DFT results

AlN with dual cation substitution by In (8.33%) and Y (8.33%) in the layered-hexagonal (h-BN-type) phase, layers held planar, fully relaxed, single Al40In4Y4N48 SQS by r²SCAN+rVV10 -> Bader charge of Al (average) 2.51 e, Bader charge of In (average) 1.64 e, Bader charge of Y (average) 1.96 e, Bader charge of N (average) -2.39 e
rocksalt Al0.75Sc0.25N co-doped with 8.33% Ti on the cation sublattice and 8.33% C on the anion sublattice, fully relaxed, single Al32Sc12Ti4C4N44 SQS by r²SCAN+rVV10 -> Bader charge of Al (average) 2.52 e, Bader charge of Sc (average) 1.88 e, Bader charge of Ti (average) 1.98 e, Bader charge of N (average) -2.31 e, Bader charge of C (average) -2.41 e
B1-phase AlN with Sr occupying 4.17% and Ge occupying 4.17% of cation sites, fully relaxed, single Al44Sr2Ge2N48 SQS by r²SCAN+rVV10 -> Bader charge of Al (average) 2.54 e, Bader charge of Ge (average) 2.15 e, Bader charge of Sr (average) 1.35 e, Bader charge of N (average) -2.47 e
vacancy-compensated Si-doped AlN in the layered hexagonal phase, kept flat, with 6.25% Si and 2.08% vacancies per cation site, epitaxially strained to the (0001) plane of the wurtzite phase at 0% biaxial strain, single Al44Si3N48 SQS by r²SCAN+rVV10 -> Bader charge of Al (average) 2.53 e, Bader charge of Si (average) 3.20 e, Bader charge of N (average) -2.52 e